Calculated properties

PBEsol ΔSCF on r²SCAN+rVV10 geometries run on bare W(110), O atom (in C4H10O2P; bonded to H and P, and to W of the surface) of reacted BuPO3H2 (split into C4H10O2P (on W) and OH (on W)), coverage 0.67 per nm² (remark: its lab check passed, but had no case like this; other products may be lower) finished: O 1s binding energy (referenced to the Fermi level, calibrated to one measured line) = 533.06 eV
rev-vdW-DF2 run on NH2 adsorbate on the Ru(10-15) slab with a pre-existing adlayer of 1.8 Cp rings/nm², in-plane cell area 1.69 nm² finished: shortest adsorbate-to-substrate N–Ru bond distance = 2.08 Å, internal N-H bond length of the adsorbate = 1.02 Å
RPBE//rev-vdW-DF2 run on HCOOH(ads) → COOH(ads) + H(ads) on Mo(110) at a CH2CHCHCH2 precoverage of 1.8 nm⁻², in-plane cell area 1.12 nm² (remark: the layer has a lower arrangement that the search missed; the barrier may be too high, as the path starts above the reactants' lowest state; any barrier to entering the layer is left out) finished: transition-state level on the energy profile, with the gas-phase reactant as zero = -0.34 eV
r²SCAN molecular dynamics run on initially bare TiN(100), then modified (added H: 2.8 per nm²), recoil ejection of TiH from the surface, kick along the outward normal to the group TiH as a whole, which has 5 Ti-N bonds to the surface and whose Ti lies 1.74 Å below the highest atom, 0.71 nm² cell at 0 K, one trajectory after a recoil of 8.873 eV finished: backward pull on the TiH unit 8.8 fs into the trajectory = 2.90 eV/Å, backward pull on the TiH unit 19.3 fs into the trajectory = 4.40 eV/Å, backward pull on the TiH unit 29.8 fs into the trajectory = 4.63 eV/Å, backward pull on the TiH unit 44.8 fs into the trajectory = 2.86 eV/Å, backward pull on the TiH unit 64.3 fs into the trajectory = 1.17 eV/Å, backward pull on the TiH unit 91.3 fs into the trajectory = 0.81 eV/Å
LDA on r²SCAN+rVV10 geometries run on a shorted capacitor of polar (Pca21) Hf0.5Zr0.5O2 (001) between Ti-ended TiN(111) electrodes, 8 cation planes thick, ordered alloy, rock-salt TiN strained to fit the film, abrupt single-domain model, polarization counted from cubic fluorite, with 1/2 F added for each outermost cation at its top interface, at the bottom electrode (remark: the same calculation in r2SCAN+rVV10 missed its lab check; sensitive to spin; includes any change in the interface's bonding) finished: ΔΦ_B for electrons (P away from electrode − P toward electrode) = 0.43 eV
harmonic transition-state theory on rev-vdW-DF2 run on the reaction CH3Br* → CH3* + Br* on Hf/N-terminated HfN(100) (remark: this method missed its lab check on barriers; no saddle, as the path falls straight to the products; a reactant or product has no intact minimum) finished: log₁₀(k_−1/s⁻¹), reverse step, per site with θ = 1 for each reacting adsorbate, T = 300 °C = -10.3
transition-state theory with Eckart tunneling on CCSD(T)//ωB97X-D3(BJ) run on the gas-phase ligand exchange AlF3 + SiCl(CH3)3 → AlClF2 + SiF(CH3)3 (remark: not checked against measurements; overstated, as the saddle lies below the reactants) finished: log10 rate constant (cm3 molecule-1 s-1, 100 °C, high-P limit) = -13.0, log10 rate constant (cm3 molecule-1 s-1, 200 °C, high-P limit) = -13.3, log10 rate constant (cm3 molecule-1 s-1, 300 °C, high-P limit) = -13.5, log10 rate constant (cm3 molecule-1 s-1, 400 °C, high-P limit) = -13.6
HSE06 run on ZrHfO4 (Pc), complex of hydrogen in an interstitial position and an oxygen vacancy, O site, 2 Hf + 2 Zr neighbours at a mean 2.19 Å, net moment 0 μB at charge -1 and 1 μB at charge -2, metastable form at charge -2 (remark: such values missed their lab check) finished: structural relaxation energy of the q = -1 state from the atomic positions of the q = -2 state = 0.85 eV, S (q = -1, from the q = -2 geometry) = 24, 1D effective phonon energy ħΩ, charge -1, -1/-2 CCD = 27 meV, 1D effective phonon energy ħΩ, charge -2, -1/-2 CCD = 25 meV
r²SCAN-D4/SMD//B3LYP-D4 run on Si-Ge bond oxidation of the SiGe model cluster SiH2(OH)-GeH3 by aqueous peroxyacetic acid/HF, 3 additional explicit water molecules, 1 M preassociated etchant, stepwise oxidation (remark: this method missed its lab check) finished: relative Gibbs energy of the pre-reactive complex (25 °C, separated reactants as zero) = 21.4 kJ mol⁻¹, free energy of TS1 with respect to the isolated reactants at 25 °C (Si–F formation with 5 H transfers) = 51.3 kJ mol⁻¹, ΔG of the first intermediate (adduct) vs. separated reactants at 25 °C = 13.4 kJ mol⁻¹, free energy of the Si–O bond-forming/H-transfer transition state TS2 at 25 °C relative to the reactants at infinite separation = 64.5 kJ mol⁻¹, G_rel of intermediate 2 (adduct, 25 °C, reference: reactants at infinite separation) = 52.0 kJ mol⁻¹, Gibbs energy of the third transition state relative to the separated reactants (Ge-O forms, Si-Ge breaks and O-O breaks, 25 °C) = 55.3 kJ/mol
r²SCAN with HSE06 band edges run on FeSi-type RuSi (P213), palladium in an interstitial position, at the chemical-potential limit giving the lowest formation energy, Δμ(Pd) = -0.37 eV (elemental reference) (remark: an unsure finite-size correction; a lower state may be missing; the defect may not keep this charge in a larger cell; not checked against measurements) finished: formation energy at the VBM for charge state +4 = 5.83 eV, formation energy at the VBM for charge state +3 = 5.62 eV, formation energy at the VBM for charge state +2 = 5.50 eV, formation energy at the VBM for charge state +1 = 5.44 eV, formation energy at the VBM for charge state -2 = 6.79 eV
r2SCAN run on interstitial O in amorphous In-Zn-O with an In/Zn atomic ratio of 2/1, at a site where it rests at charge 0 as a peroxide ion, with O bonded to In at 2.16 Å, In at 2.36 Å, In at 2.43 Å, In at 2.57 Å, and O bonded to In at 2.20 Å, In at 2.31 Å (remark: a learned potential made the glass; not checked against measurements, and a related check on crystals missed; a single hole may be bound too weakly; one site in one model; includes a lasting rearrangement of the glass; a lower form of another sort isn't counted) finished: effective Hubbard correlation energy U of the defect = -0.50 eV
rev-vdW-DF2 run on OH-terminated α-cristobalite SiO2(101) with 4.9 single Si-OH groups per nm², band of the bend of OH bonded to Hf and Si (mixed with the Si-O stretch of OH bonded to Si; bend of OH bonded to Si; the higher in wavenumber of 2 such; 2 modes per cell) at the reacting site before the step Hf-O-H* + GaMe3 → Hf-O-GaMe2* + CH4 (earlier: HfCl4 binds at O-H and loses Cl as HCl, then H2O replaces the grafted group's Cl with OH, releasing HCl (three times)), in-plane cell area of 1.6 nm² (remark: such values missed their lab check in r2SCAN+rVV10) finished: harmonic vibrational frequency (intensity-weighted average) = 980 cm⁻¹
r²SCAN+rVV10 run on α-In2Se3-type In2O3 monolayer, in a form that is polar, but stacked as AbBaC, on its own relaxed lattice (remark: not checked against measurements; the polar form has no barrier to reversal) finished: total-energy difference E − E(polar) = -3.32 meV per 5-atom cell
r²SCAN+rVV10 run on 5-atom Zn nanocluster on the Si(100)-(2×1) surface whose dimer atoms are each terminated by one H, most stable structure located, not reacted with the substrate (remark: this method missed its lab check) finished: island binding energy per atom with respect to well-separated adatoms (> 0 if bound) = 0.25 eV, single-atom removal energy, referenced to an isolated adatom on the surface = 0.45 eV, E/atom above the bulk metal = 1.16 eV, cohesive energy per atom of the adsorbed cluster, including its bonding to the surface, vs. free atoms (positive = bound) = 0.53 eV, fragmentation energy, N → 3 + 2 atoms, both fragments adsorbed = 0.45 eV
r²SCAN+rVV10 on r²SCAN geometries run on one-layer-thick 2D WSe2, one impact of a neutral 25 eV Ar atom, θ = 0°, impact point 0.1 Å from the topmost atom, Se, trajectory 0.10 Å from top-level Se and 1.81 Å from W lying 1.7 Å beneath the top, T = 0 K (remark: not checked against measurements; one trajectory, not a mean) finished: total-energy difference, final state (relaxed slab, departed species at rest) minus initial state (undisturbed slab, free projectile) = 5.59 eV
PBEsol with a finer k-mesh on r²SCAN+rVV10 geometries run on MFM capacitor at 0 V (ferroelectric: Pca21 Hf0.5Zr0.5O2 (111), both electrodes: Ir (111)), 6 cation planes thick, ordered alloy, fcc Ir strained to fit the film, abrupt single-domain model, polarization counted from cubic fluorite, with 1/2 F added for each outermost cation at its top interface, at the bottom electrode (remark: the same calculation in r2SCAN+rVV10 missed its lab check; includes any change in the interface's bonding) finished: ΔΦ_B for electrons (P away from electrode − P toward electrode) = -0.10 eV